Simulation summary

formula & symmetry & method & remark & result \\
\hline
BaNiNpO6 & C2 & r2SCAN+U shifted to the HSE06 gap & - & n (λ = 589 nm, E at 14° to c) 2.15; RI at 589 nm (vibration direction 16° from a) 2.43; refractive index at 589 nm in a direction 3° from the b axis 2.46 \\
Ba$_6$Pt$_3$Sb & P2$_1$/m, monoclinic & HSE06 hybrid DFT & - & calculated band gap E$_g$ 0.00 eV \\
RbTlIn$_2$Br$_8$ & I-4, tetragonal & HSE06 hybrid DFT & - & calculated minimum direct energy gap 4.06 eV; calculated band gap including spin-orbit coupling 3.80 eV; calculated minimum vertical band gap in the presence of SOC 3.90 eV \\
Y$_5$Ge$_2$B$_8$ & P4/mbm, tetragonal & r2SCAN meta-GGA & - & g(E$_F$) 0.28 per eV per atom \\
CaSc$_2$Au$_4$Al & R-3m, rhombohedral & r2SCAN meta-GGA & - & Au–Al nearest-neighbor distance 2.63 angstrom; Sc–Au nearest-neighbor distance 2.79 angstrom; Ca–Au nearest-neighbor distance 3.10 angstrom \\
LaScGa$_6$ & P4/mmm, tetragonal & r2SCAN meta-GGA & - & average Bader charge of La 1.21 e; average Bader charge of Sc 1.42 e; average Bader charge of Ga -0.44 e \\
Ba$_2$Bi$_2$O$_2$Se$_3$ & C2/m, monoclinic & r2SCAN shifted to the HSE06 gap with spin–orbit coupling & - & calculated offset of the absorption onset above the band gap 0.03 eV; threshold energy for direct absorption of 10 per micrometer 2.04 eV \\
BiRhGeO6 & P-31c & HSE06 hybrid DFT & - & largest absolute integrated magnetization in any Rh atomic sphere 0.86 μ_B; largest absolute integrated magnetization in any O atomic sphere 0.10 μ_B \\
CaHf$_4$Pd$_5$ & P4/mmm, tetragonal & r2SCAN meta-GGA & - & ε$_2$ at 3 eV excluding the intraband (Drude) term 5.1; ε$_2$ at 5 eV excluding the intraband (Drude) term 11 \\
MgRu$_5$Ga$_6$ & Immm, orthorhombic & r2SCAN meta-GGA & - & ⟨ε$_2$^inter⟩ (800–2500 nm) 26 \\
Y$_2$AgGa$_2$ & C2/m, monoclinic & r2SCAN meta-GGA & - & 450 nm reflectance 40 %; 550 nm reflectance 44 %; 633 nm reflectance 53 %; 650 nm reflectance 54 % \\
CaPuBr$_6$ & R-3, rhombohedral & r2SCAN+rVV10 & - & average volume per atom 32.9 Å^3/atom \\
SrTiSiO$_5$ & C2/c, monoclinic & r2SCAN meta-GGA & - & energy offset between the first and second valence bands 0.01 eV \\
BaSrMgTeO$_6$ & F-43m, cubic & r2SCAN with spin–orbit coupling & - & energy separation between the VBM and the split-off band 0.018 eV; spin splitting of the valence band 0.00 meV; conduction band spin-splitting energy 0.00 meV \\
La$_3$Al & Pmmn, orthorhombic & r2SCAN meta-GGA & - & minimum La–La interatomic distance 3.21 angstrom; La–Al nearest-neighbor distance 3.32 angstrom \\
Zr3BrCl7 & P3m1 & r2SCAN+rVV10 & - & hull distance 0.0 meV atom⁻¹; energy of cohesion 4.64 eV/atom; D$_{calc}$ 3.60 g/cc \\
Hf$_2$ZrCo$_3$ & Cmmm, orthorhombic & r2SCAN meta-GGA & - & average volume per atom 16.1 Å^3/atom \\
Sc3Mg2Zr3 & Immm & r2SCAN meta-GGA & - & calculated band gap E$_g$ 0.00 eV \\
W$_3$MoTe$_2$Se$_2$S$_4$ & P3m1, trigonal & r2SCAN+rVV10 & - & ε$_2$ at 3 eV excluding the intraband (Drude) term 14; ε$_2$ at 5 eV excluding the intraband (Drude) term 13 \\
ZrRuB4 & Pbam & r2SCAN meta-GGA & - & worst-axis resistivity scaling figure of merit ρ$_0$ × λ 19.7 ×10⁻¹⁶ Ω m² \\
Ti2MoGa2 & P4/mbm & r2SCAN meta-GGA & elastically unstable & D$_{calc}$ 7.02 g/cc \\
C$_4$H$_2$KN$_5$O$_6$ & P2$_1$/c, monoclinic & r2SCAN+rVV10 & - & energy offset between the first and second valence bands 0.00 eV \\
Sc$_2$NiB$_6$ & Pbam, orthorhombic & r2SCAN meta-GGA & - & heat of formation -0.71 eV/atom \\
Ca$_5$Rh$_2$ & C2/c, monoclinic & r2SCAN meta-GGA & - & bulk modulus 37 GPa \\